Computed values

According to r2SCAN+rVV10, ZnSnWSe5 (P1) has a cell volume per atom of 23.9 Å^3/atom.

At the r2SCAN+rVV10 level, Pt3P7 (P21/c) shows a cell volume per atom of 15.6 Å^3/atom.

According to PBEsol, MgHfZn2 (Pmmn) has a cell volume per atom of 17.7 Å^3/atom.

According to r2SCAN, ZrTi2Fe2Rh3Sn3 (P3m1) has a cell volume per atom of 16.6 Å^3/atom.

At the r2SCAN level, In4Si (P-3m1) shows a cell volume per atom of 25.9 Å^3/atom.

According to r2SCAN+U+rVV10, V(AsO4)F (C2/c) has a cell volume per atom of 12.7 Å^3/atom.

According to r2SCAN, BaSrGa2Se5 (P-1) has a cell volume per atom of 30.1 Å^3/atom.

According to r2SCAN, K4Sr8Nb5V7O36 (I-4m2) has a cell volume per atom of 12.1 Å^3/atom.

According to r2SCANh, SrGa2O3Se (P-31c) has a cell volume per atom of 17.0 Å^3/atom.

At the r2SCAN level, TaSiO4 (C2) shows a cell volume per atom of 13.7 Å^3/atom.

According to r2SCAN, scandium thiophosphate (Cmc21) has a cell volume per atom of 24.6 Å^3/atom.

At the r2SCAN level, CoAlB (P-62m) shows a cell volume per atom of 9.4 Å^3/atom.

At the r2SCAN level, TiSi2N4 (Fd-3m) shows a cell volume per atom of 9.2 Å^3/atom.

According to r2SCAN, Zr3Si (I-4) (no spin) has a cell volume per atom of 20.7 Å^3/atom.

At the r2SCAN level, MnFeSi5 (Cmmm) shows a cell volume per atom of 13.1 Å^3/atom.

According to r2SCAN+rVV10, SnMo3SiN5 (R-3m) has a cell volume per atom of 11.4 Å^3/atom.

At the r2SCAN+rVV10 level, V2Au3P3 (C2/m) shows a cell volume per atom of 15.1 Å^3/atom.

According to r2SCAN, Al3B (R-3m) has a cell volume per atom of 13.5 Å^3/atom.

According to r2SCAN, DyZr3N2 (P21/c) has a cell volume per atom of 17.3 Å^3/atom.

At the r2SCAN level, InHf3N5 (P63/mmc) shows a cell volume per atom of 17.7 Å^3/atom.

At the r2SCAN level, NbMo7Si16 (P4/mmm) shows a cell volume per atom of 13.5 Å^3/atom.

At the r2SCAN+U level, BaFeTaO5 (P-1) shows a cell volume per atom of 13.7 Å^3/atom.

According to r2SCAN+rVV10, Sc3Se5 (P-1) has a cell volume per atom of 24.6 Å^3/atom.

At the r2SCAN+rVV10 level, Ag2TiSnO6 (Pmmn) shows a cell volume per atom of 11.3 Å^3/atom.